Calculated properties

r2SCAN gives triclinic BaAu₆Al₂Sn₂ (P-1) an electric field gradient Vzz at Ba of 9.32 ×10²¹ V/m², a η of the EFG at Ba of 0.58, a Ba quadrupolar coupling constant CQ (absolute value) of 53.2 MHz, a position of the highest-frequency peak in the barium NQR spectrum of 28.0 MHz, an electric field gradient Vzz at Al of 3.53 ×10²¹ V/m² and a η of the EFG at Al of 0.60.
r²SCAN+rVV10 gives C30H32N2 (P-1) an electric field gradient Vzz at N of -11.4 ×10²¹ V/m², a η of the EFG at N of 0.01, a N quadrupolar coupling constant CQ (absolute value) of 5.65 MHz and a position of the highest-frequency peak in the nitrogen NQR spectrum of 4.26 MHz.
r2SCAN gives orthorhombic Ca₃Au₉Al₂ (Immm) an electric field gradient Vzz at Al of -1.56 ×10²¹ V/m², a η of the EFG at Al of 0.54, an Al quadrupolar coupling constant CQ (absolute value) of 5.53 MHz and a position of the highest-frequency peak in the aluminum NQR spectrum of 1.58 MHz.
r2SCAN predicts that trigonal NaTlZrF₆ (P-31c) has an electric field gradient Vzz at Zr of 2.37 ×10²¹ V/m², a η of the EFG at Zr of 0.00, a Zr quadrupolar coupling constant CQ (absolute value) of 10.1 MHz, a position of the highest-frequency peak in the zirconium NQR spectrum of 3.03 MHz, an electric field gradient Vzz at F of 2.32 ×10²¹ V/m² and a η of the EFG at F of 0.24.
r2SCAN gives Au2CuAl (P4/mmm) an electric field gradient Vzz at Cu of -1.00 ×10²¹ V/m², a η of the EFG at Cu of 0.00, a Cu quadrupolar coupling constant CQ (absolute value) of 5.30 MHz, a position of the highest-frequency peak in the copper NQR spectrum of 2.65 MHz, an electric field gradient Vzz at Al of 0.48 ×10²¹ V/m² and a η of the EFG at Al of 0.00.
r2SCAN predicts that rhombohedral Y₃ScZn₄ (R-3m) has an electric field gradient Vzz at Sc of 0.08 ×10²¹ V/m², a η of the EFG at Sc of 0.00, a Sc quadrupolar coupling constant CQ (absolute value) of 0.407 MHz and a position of the highest-frequency peak in the scandium NQR spectrum of 0.087 MHz.
r2SCAN gives triclinic Ni₄Cu₇Zn (P-1) an electric field gradient Vzz at Zn of -2.16 ×10²¹ V/m², a η of the EFG at Zn of 0.20, a Zn quadrupolar coupling constant CQ (absolute value) of 6.38 MHz and a position of the highest-frequency peak in the zinc NQR spectrum of 1.90 MHz.
r2SCAN predicts that ScMg2In (Amm2) has an electric field gradient Vzz at In of 9.96 ×10²¹ V/m², a η of the EFG at In of 0.04, an In quadrupolar coupling constant CQ (absolute value) of 186 MHz and a position of the highest-frequency peak in the indium NQR spectrum of 31.0 MHz.
r²SCAN+U gives monoclinic Ba₃ScMo₂O₉ (Cm) an electric field gradient Vzz at Sc of 0.33 ×10²¹ V/m², a η of the EFG at Sc of 0.64, a Sc quadrupolar coupling constant CQ (absolute value) of 1.77 MHz and a position of the highest-frequency peak in the scandium NQR spectrum of 0.363 MHz.
r2SCAN predicts that rhombohedral Cs₂NaAl₃F₁₂ (R-3m) has an electric field gradient Vzz at Cs of -1.22 ×10²¹ V/m², a η of the EFG at Cs of 0.00, a Cs quadrupolar coupling constant CQ (absolute value) of 0.101 MHz, a position of the highest-frequency peak in the cesium NQR spectrum of 0.022 MHz, an electric field gradient Vzz at Na of 0.087 ×10²¹ V/m² and a η of the EFG at Na of 0.00.
r2SCAN gives orthorhombic HfTa₅W₆ (Immm) an electric field gradient Vzz at Hf of -2.03 ×10²¹ V/m², a η of the EFG at Hf of 0.98, a Hf quadrupolar coupling constant CQ (absolute value) of 165 MHz and a position of the highest-frequency peak in the hafnium NQR spectrum of 31.7 MHz.
r2SCAN predicts that monoclinic CuV₄O₁₁ (Cm) has an electric field gradient Vzz at Cu of 14.9 ×10²¹ V/m², a η of the EFG at Cu of 0.45, a Cu quadrupolar coupling constant CQ (absolute value) of 79.1 MHz and a position of the highest-frequency peak in the copper NQR spectrum of 40.9 MHz.
r2SCAN gives rhombohedral HgGa₄P₄Se (R3m) an electric field gradient Vzz at Se of 20.3 ×10²¹ V/m² and a η of the EFG at Se of 0.00.
r2SCAN predicts that YMg2Al2 (I4/mmm) has an electric field gradient Vzz at Al of -0.63 ×10²¹ V/m², a η of the EFG at Al of 0.00, an Al quadrupolar coupling constant CQ (absolute value) of 2.22 MHz and a position of the highest-frequency peak in the aluminum NQR spectrum of 0.665 MHz.
r²SCAN+rVV10 gives tetragonal Fr₂NbBr₄Cl₂ (I4/mmm) an electric field gradient Vzz at Fr of -6.17 ×10²¹ V/m², a η of the EFG at Fr of 0.00, an electric field gradient Vzz at Nb of 8.58 ×10²¹ V/m², a η of the EFG at Nb of 0.00, a Nb quadrupolar coupling constant CQ (absolute value) of 66.4 MHz and a position of the highest-frequency peak in the niobium NQR spectrum of 11.1 MHz.
r2SCAN predicts that monoclinic Y₂Ta₃Ge₄ (P2₁/c) has an electric field gradient Vzz at Y of -2.68 ×10²¹ V/m² and a η of the EFG at Y of 0.33.